Crystal  Symmetry  Theory  Remark  B/G ratio  Longitudinal sound velocity [km/s]  Transverse sound velocity [km/s]  v_m [km/s]  T_D [K]  Minimal lattice thermal conductivity (k_min) [W/mK]
BiInCa2As  P21/m  r²SCAN+rVV10  metallic, and in good metals electrons carry most of the heat  1.77  3.85  2.19  2.43  238  0.50
Ga2IrLa  P21/m  DFT (r2SCAN)  metallic, and in good metals electrons carry most of the heat  3.24  3.56  1.67  1.88  205  0.52
In2La6ON  Fm-3m  r²SCAN+rVV10  metallic, and in good metals electrons carry most of the heat  1.63  4.36  2.53  2.81  281  0.59
Ba3Ge4P6  P21/m  r²SCAN+rVV10  -  1.69  4.56  2.62  2.91  296  0.63
Ni4SrP3  P4/mmm  DFT (r2SCAN)  metallic, and in good metals electrons carry most of the heat  2.58  5.40  2.73  3.06  370  1.0
Mg2BaSi2O7  C2/c  DFT (r2SCAN)  -  1.62  5.83  3.39  3.76  474  1.3
ordered Ba3Sb0.5P1.5  P21/m  r²SCAN+rVV10  -  2.48  3.27  1.67  1.87  163  0.32
Ga5AgCo4  P4/mmm  DFT (r2SCAN)  metallic, and in good metals electrons carry most of the heat  2.51  4.99  2.54  2.85  364  1.0